Calculated properties

- Ge dangling bond (backed by two Ge and one Si) with added OH near the interface of SiO2 on relaxed Si0.25Ge0.75(001), 0.5 Å into the Si0.25Ge0.75 from interface 2: DFT-HSE06 (remark: one site in one model; shallow levels aren't counted; a lower structure may be missing) charge state stable throughout the band gap of Si$_{0.25}$Ge$_{0.75}$ 0.00 e